First-principles data

orthorhombic Ba2 Mo1 O8 Ru1 Sr2 in Amm2, no. 38
functional: DFT (PBE)
unit-cell edge length a: 5.594 Å
lattice constant b: 5.598 Å
c-axis lattice parameter: 13.28 Å

β-molybdenum digermanide(101), 15.5 Å film
functional: DFT (PBE)
mean NN distance: 2.667 Å
geometric slab thickness excluding atomic radii: 14.34 Å
minimum nearest-neighbour distance: 2.630 Å